Computed values

crystal  space group  system  theory  result  observed
AsGe5HgSbSi2(010) slab  C2  -  DFT (r2SCAN)  surface energy γ 0.05 J/m^2  -
AlBe2CuSe4  I-4  -  DFT (r2SCAN)  modulus of rigidity 43 GPa; Young's modulus E 108 GPa  -
Ba3Al2Bi4  C2/c  temperature: 900, bands: hse06, carriers: holes, doping: 19  perturbation theory (r2SCAN)  electronic relative permittivity εel provided to AMSET 11.7  -
orthorhombic manganese germanium nitride  -  -  DFT (r2SCAN)  magnetic moment per atom 0.00 μ_B/atom  -
BeGe3Ni8(013) slab  Pm  non-spin-polarized  DFT (r2SCAN)  surface energy γ 1.77 J/m^2  -
Al2MgN4Si  I-42m  -  r2SCANh  formation energy per atom -1.48 eV atom⁻¹  -
Pd5CuHg3  I4mm  -  DFT (r2SCAN)  density 13.61 g cm⁻³; signed distance to the hull of all other phases (positive above) 11 meV/atom; E_coh 3.05 eV atom⁻¹; Fermi-level density of states 0.28 per eV per atom  -
Ga2Ge7Ni2V2  Imm2  temperature: 300  Boltzmann equation in r2SCAN  average κL (r2SCAN, 300 K) 10.7 W m⁻¹ K⁻¹; average phonon linewidth-to-frequency ratio at 300 K from the Boltzmann transport equation with r2SCAN 0.67 %; off-diagonal fraction κOD/κL at 300 K (BTE, r2SCAN) 2.50 %  -
ordered Ga0.5Al0.5SiSe  P-3m1  -  r2SCAN+D4  cell volume per atom 23.3 Å³/atom  -
thorium ditelluride  R-3m  -  HSE06+D3  calculated bandgap 1.22 eV  -
Cu2O8Pd3  Cmmm  -  r2SCAN+U  magnetic moment per atom 0.00 μ_B/atom  -
ZrAuGa  F-43m  carriers: holes  full matrix elements in PBEsol, on HSE06's bands  mobility of holes computed using the full matrix elements 66 cm²/(V s)  -
BePtSc(001) slab  Cmcm  -  DFT (r2SCAN)  surface energy γ 1.67 J/m^2  -
V2W2O11  Cmm2  -  r2SCAN+U  density 5.44 g cm⁻³; signed distance to the hull of all other phases (positive above) 35 meV/atom  -
Ag4Zn  Pnma  -  DFT (r2SCAN)  modulus of rigidity 24 GPa; Young's modulus E 67 GPa  -
Au2FeO4Rh(01-12) slab  R-3m  -  r2SCAN+U  surface energy γ 1.26 J/m^2  -
KAuS  Ccc2  -  HSEsol  formation energy per atom -0.76 eV atom⁻¹  -
SbTe6Y3  C2/m  -  r2SCAN+rVV10  formation energy per atom -1.26 eV atom⁻¹  -
B2Co2Y(116) slab  I4/mmm  non-spin-polarized  DFT-PBEsol  WF 3.67 eV  -
Lu2SnO  P4/nmm  -  r2SCAN+rVV10  magnetic moment per atom 0.00 μ_B/atom  -
ordered Ba2GaTa0.125Nb0.875O6  P3m1  -  DFT (r2SCAN)  bulk modulus 153 GPa  -
Ga3LaO7Sr(221) slab  Cmm2  -  DFT (r2SCAN)  surface energy γ 1.10 J/m^2  -
ordered Sn0.8Si0.2Te(011) slab  P1  -  r2SCAN+rVV10  surface energy γ 0.39 J/m^2  -
IrAs3  Im-3  -  DFT (r2SCAN)  bulk modulus 143 GPa  bulk modulus = 150 GPa (skutterudite)
CaLu2O4  Fd-3m  -  TASK  calculated Eg,dir^TASK − Eg,fund^TASK 0.03 eV  -
AsBaSb  Pm  -  hybrid DFT (HSE06)  calculated bandgap 0.00 eV  -
Be8LiPt2Sc  R3m  temperature: 300, mass of: Sc, mass: 175.0  Boltzmann equation in PET-MAD, on a structure that the potential relaxed and DFT didn't, with Sc's mass set to 175  off-diagonal share of the phonon thermal conductivity at 300 K (BTE, machine-learned force field, mass of one atomic species changed) 4.70 %; relative contribution of four-phonon processes to the scattering of heat-carrying modes at 300 K, from the Boltzmann transport equation with a machine-learned potential and one element's atomic mass modified 7.5 %; phonon MFP at 50% κL accumulation at 300 K from the MLIP-based BTE with the atomic mass of one element modified 53.9 nm; phonon BTE thermal conductivity in the a direction at 300 K from an ML potential with a modified mass for one atomic species 6.77 W m⁻¹ K⁻¹; κph,b (300 K, BTE with an ML potential, modified mass for one atomic species) 6.77 W m⁻¹ K⁻¹; MLIP-based κph parallel to c at 300 K from the Peierls–Boltzmann equation, with one element assigned a different atomic mass 5.01 W m⁻¹ K⁻¹  -
KNiO2  Pbca  -  r2SCAN+U  cell volume per atom 14.8 Å³/atom  -
Ag2BeSe4Si  Pmn2_1  -  DFT (r2SCAN)  cell volume per atom 22.4 Å³/atom  -
B12Pa  P6_3/mmc  -  DFT (r2SCAN)  magnetic moment per atom 0.00 μ_B/atom  -
cadmium peroxide  Cmce  -  DFT (r2SCAN)  magnetic moment per atom 0.00 μ_B/atom  -
Al2LiSc  F-43m  -  r2SCAN+rVV10  density 2.61 g cm⁻³; E_coh 3.53 eV atom⁻¹; Fermi-level density of states 0.325 per eV per atom  -